Computed values

crystal; system; theory; remark; result
stack of 6 WSe2 monolayers in AbA CaC AbA BcB AbA BcB order; site order: bottom to top, uppercase = anion; optB86b-vdW; "not checked against measurements; sensitive to the choice of valence shells"; interlayer binding energy per van der Waals gap 24.84 meV/Å^2
monolayer PtSe2 on a polar monolayer of α-In2Se3-type Ga2S3; 1×1 on 1×1 cells, the polar layer strained to fit, the polar layer's dipole towards PtSe2, which lies on its fourfold side; rev-vdW-DF2; "not checked against measurements; sensitive to the choice of valence shells"; "interlayer binding energy E_b 17.44 meV/Å^2; spacing of the atomic planes bounding the van der Waals gap 2.950 Å"
a bilayer of SnSSe (Se-Sn-S from the bottom) on ZrSe2 sliding from AbC AcB to AbC BaC stacking; sites lettered from the bottom, anions in capitals, strained to a common lattice; DFT (LDA); "not checked against measurements; rough, as the gap is nearly or fully closed; the LDA lacks long-range dispersion"; interlayer adhesion energy in AbC AcB stacking 13.91 meV/Å^2
antiparallel bilayer CdI2 sliding from AbC AcB to AbC BaC stacking; site order: bottom to top, uppercase = anion; DFT (LDA); "not checked against measurements; the LDA lacks long-range dispersion"; interlayer binding energy E_b 8.03 meV/Å^2
bilayer of GaSe-type In2SeTe (Se-In-In-Te from the bottom) sliding from AbbA BccB to AbbA CaaC stacking; site order: bottom to top, uppercase = anion; optB86b-vdW; "not checked against measurements; sensitive to the choice of valence shells"; "interlayer binding energy (in AbbA BccB stacking) 18.95 meV/Å²; sliding barrier (out of AbbA BccB stacking) 25.80 meV per unit cell; sliding barrier per area (out of AbbA BccB stacking) 1.714 meV/Å²; sliding barrier (out of AbbA CaaC stacking) 19.34 meV per unit cell; peak interlayer shear stress (out of AbbA BccB stacking) 347 MPa"
monolayer GaS on a polar monolayer of α-In2Se3; 2×2 on √3×√3 cells, rotated by 30°, the polar layer strained to fit, the polar layer's dipole towards GaS, which lies on its fourfold side; rev-vdW-DF2; "not checked against measurements; sensitive to the choice of valence shells"; "interlayer binding energy E_b 12.18 meV/Å^2; spacing of the atomic planes bounding the van der Waals gap 3.390 Å"
bilayer of GaSe-type Ga2SSe (S-Ga-Ga-Se from the bottom) sliding from AbbA BaaB to AbbA CbbC stacking; site order: bottom to top, uppercase = anion; rev-vdW-DF2; "not checked against measurements; sensitive to the choice of valence shells"; "interlayer binding energy (in AbbA CbbC stacking) 15.64 meV/Å²; energy barrier for interlayer sliding away from AbbA CbbC stacking 14.26 meV per unit cell; sliding barrier per area (out of AbbA CbbC stacking) 1.208 meV/Å²; E_barrier for interlayer sliding out of AbbA BaaB stacking 12.46 meV per unit cell; peak interlayer shear stress (out of AbbA CbbC stacking) 291 MPa"
vdW trilayer of MoS2 (AbA, bottom), MoS2 (BaB, middle) and WS2 (AcA, top); site order bottom to top, uppercase = anion, coherently strained layers; rev-vdW-DF2; "not checked against measurements; this method probably binds layers somewhat too strongly"; interlayer binding energy per van der Waals gap 22.62 meV/Å^2
a bilayer of HfSSe (Se-Hf-S from the bottom) on HfSe2 sliding from AbC AcB to AbC BaC stacking; sites lettered from the bottom, anions in capitals, strained to a common lattice; rev-vdW-DF2; "not checked against measurements; sensitive to the choice of valence shells"; "interlayer adhesion energy in AbC AcB stacking 18.71 meV/Å^2; sliding barrier out of AbC AcB stacking 14.43 meV per unit cell; sliding barrier normalized by interface area, out of AbC AcB stacking 1.215 meV/Å^2; sliding barrier out of AbC BaC stacking 12.16 meV per unit cell; max. interlayer shear stress τ_max leaving AbC AcB stacking order 279 MPa"
an antiparallel bilayer of GaSe-type AlS on HfS2 sliding from AbC AccA to AbC BaaB stacking; sites lettered from the bottom, anions in capitals, strained to a common lattice; rev-vdW-DF2; "not checked against measurements; this method probably binds layers somewhat too strongly"; "interlayer binding energy (in AbC AccA stacking) 18.00 meV/Å²; interlayer sliding barrier for sliding away from AbC AccA stacking 19.04 meV per unit cell; area-normalised sliding barrier out of AbC AccA stacking 1.705 meV/Å^2; sliding barrier out of AbC BaaB stacking 6.60 meV per unit cell"